{"formula": "interstitial-type O defect near the boundary of non-crystalline HfO2 on non-crystalline In3GaZn2O8", "case": "interface 1, depth 5.9 Å into a-HfO2, CN(Hf) = 2 and CN(O) = 1 for charge +2, CN(Hf) = 3 for charge -2", "xc": "TASK", "remark": "one site in one model; one charge is only metastable; the glass itself may hold the carrier; includes a wider rearrangement of the stack; the defect moves or rebonds away from this site; not converged with the cell's size; the same calculation in HSE06 missed its lab check", "defect level (+2/0) above EV of a-In3GaZn2O8 [eV]": -0.71, "defect level (-1/-2) above EV of a-In3GaZn2O8 [eV]": -0.06}
{"formula": "interstitial-type H defect near the boundary of non-crystalline Al2O3 on non-crystalline In3GaZn2O8", "case": "depth of 5.8 Å in amorphous Al2O3 from interface 1, 1 O neighbor(s) in charge state +1, 2 Al neighbor(s) in charge state -1", "xc": "DFT-HSE06", "remark": "one site in one model; one charge is only metastable; its depth differs with its charge; this method missed its lab check", "defect level (+1/0) above EV of a-In3GaZn2O8 [eV]": 5.20, "energy from the +1/0 transition level up to the amorphous In3GaZn2O8 CBM [eV]": -2.94, "defect level (+1/0) above EV of a-Al2O3 [eV]": 5.31, "energy from the +1/0 transition level up to the amorphous Al2O3 CBM [eV]": 0.12, "defect level (+1/-1) above EV of a-In3GaZn2O8 [eV]": 3.53, "energy from the +1/-1 transition level up to the amorphous In3GaZn2O8 CBM [eV]": -1.26}